DFT results

Sr3Ra3Se2O4 (P-1), using the Ra3Sr3S2O4 cell parameters
functional: GGA-PBEsol
lowest optical-branch frequency at the BZ center (negative for an imaginary mode): -44.63 1/cm
orientationally averaged electronic relative permittivity ε_r,∞: 4.961
zero-frequency electronic refractive index (directional average): 2.227

Si3C (Imm2), -4.5% biaxial strain in the (001) plane
functional: CHGNet 0.3.0 (machine-learned potential)
lowest optical-branch frequency at the BZ center (negative for an imaginary mode): 51.46 1/cm

SnRaF6 (R-3), external pressure of 12 GPa
functional: r2SCAN+D3(BJ)
lowest optical-branch frequency at the BZ center (negative for an imaginary mode): 121.7 1/cm
orientationally averaged electronic relative permittivity ε_r,∞: 2.540
zero-frequency electronic refractive index (directional average): 1.594
n_e − n_o: 0.029

vulcanite CuTe (Pmmn), +3% biaxial strain in the (001) plane
functional: HSE06+D3(BJ)
lowest optical-branch frequency at the BZ center (negative for an imaginary mode): 71.65 1/cm